Computed values

Q: What does PBEsol give for molybdenum as a solute on the (111) face of cubic Rh in Fm-3m (unreconstructed, with the B step (close-packed, with a triangular microfacet), on the vicinal (332) surface with terraces 12.3 Å wide, one Mo per 8.0 Å of step, with Mo in place of a top-layer Rh atom in the terrace's middle)?
A: The vertical distance above the unrelaxed terrace plane is -0.10 Å and the closest Mo-Rh contact is 2.56 Å.